We ran r²SCAN+rVV10 on a single Nb adatom on Ru(0001), with a full layer of H in fcc hollows (remark: the adatom is metastable, as it's lower once it enters or rearranges the surface) and found that its distance to the closest H atom at the energetically most favorable site is 2.00 angstrom, its had at the global-minimum site (zero at the clean surface's outermost atom) is 0.84 angstrom and its abs(ms) of the adatom from Hirshfeld partitioning, lowest-energy adsorption site is 0.00 μB.

We ran r²SCAN+rVV10 on an isolated Ti adatom on NH-terminated TiN(111) (1 ML NH on the sites of the next N layer) (remark: it has partly or wholly broken a bond of the surface; an idealized termination) and found that its distance to the closest H atom at the energetically most favorable site is 1.78 angstrom, its had at the global-minimum site (zero at the clean surface's outermost atom) is 0.06 angstrom, its QTAIM (Bader) charge at the minimum-energy site is 1.90 e and its abs(ms) of the adatom from Hirshfeld partitioning, lowest-energy adsorption site is 0.00 μB.